DFT results

- In2GaAlSe3S3 (P1): PBE energy of mixing ΔE_mix (reference states: In2GaAlSe6 and In2GaAlS6, both in space group R3) 10.55 meV atom⁻¹